At the r²SCAN level, a (11$\bar{2}$0)-oriented Al$_{4}$RhF$_{15}$ surface [R$\bar{3}$c, rhombohedral] shows a molecular adsorption energy of CH$_{4}$ with the functional used of -1.10 eV.